First-principles data

According to r2SCAN+rVV10, the reaction O-H* + Ru(EtCp)2 → O-Ru(EtCp)* + EtCpH (Ru(EtCp)2 = bis(ethylcyclopentadienyl)ruthenium) at a full inhibitor layer of (dimethylamino)dimethyl(3,3,3-trifluoropropyl)silane (bound by SiMe2(C2H4CF3)(NMe2) + H* → SiC5H10F3* + C2H7N; 0.7 per nm²) on methylated a-SiO₂ representing SiOCH, with surface densities of 2.8 nm⁻² for Si-CH₃ and 1.4 nm⁻² for OH (1.45 nm² cell) (remark: an unconfirmed saddle; includes a rearrangement of the surface; one patch of a glass that a learned potential made; the slab may have a lower form) has a Bader atomic charge of the O atom taking part in the reaction, at the transition state of -1.44 e, a Bader atomic charge of the H atom taking part in the reaction, at the transition state of 0.44 e, a Bader atomic charge of the Ru atom taking part in the reaction, at the transition state of 0.80 e and a Bader atomic charge of the C atom taking part in the reaction, at the transition state of -0.18 e.